Calculated properties

Compound & Symmetry & Functional & Net moment [μB/atom] \\
\hline
tantalum niobium oxide (TaNbO₅) & Cc, no. 9 & r2SCAN+rVV10 & 0.00 \\
HgZnGeS₄ & I4̄, no. 82 & HSE06+D3 & 0.00 \\
GaSn₃I₅Cl₄ & P3̄, no. 147 & r²SCAN & 0.00 \\
Mg₃Sc₆Zr₂Te₁₄Se₂ & R3m, no. 160 & r²SCAN & 0.00 \\